DFT results

ZnAlSbTe [Pmn2_1] was studied in r2SCAN, where its shear modulus G equals 28 GPa and its modulus of elasticity in tension equals 72 GPa.